formula & case & functional & remark & z coordinate relative to the highest non-hydrogen atom of the slab without adsorbate [Å] \\
\hline
clean β-Si$_3$N$_4$(0001) surface & F atom (in C2F3; bonded to C; F-C 1.31 Å) of reacted hexafluorobutadiene (split into C2F3 (on N and Si), C2F2 (on N and Si) and F (on Si)), adsorption density 0.67 nm⁻² & r2SCAN+rVV10 & the surface is metastable, as it has a lower form; other products may be lower & 2.0 \\